* amorphous InGaZnO4 of low density (4.75 g/cm³), In atom (neighbours O at 2.06, 2.18 and 2.18 Å; nearest metal Ga at 2.97 Å; 3.76 Å from the defect) with the most spin in its sphere at an O vacancy holding one H (charge 0; as H on metal; the missing O was bonded to 1 In, 1 Ga and 1 Zn; nearest metals In at 2.1 Å, Zn at 2.1 Å, Ga at 3.0 Å, Ga at 3.5 Å and Zn at 3.7 Å): DFT-r2SCAN (remark: not checked against measurements; a learned potential made the glass; this method's Ga and In couplings were 30 to 70% too small in two measured radicals; the isotropic part lacks core polarization; this form is never the stable one in HSE06) ¹¹⁵In hyperfine tensor average (A<sub>xx</sub> + A<sub>yy</sub> + A<sub>zz</sub>)/3 7097 MHz, ¹¹⁵In hyperfine coupling tensor principal component (smallest in magnitude) 6992 MHz, intermediate-magnitude principal value of the ¹¹⁵In hyperfine tensor 6995 MHz, ¹¹⁵In hyperfine interaction along the principal axis of strongest coupling 7303 MHz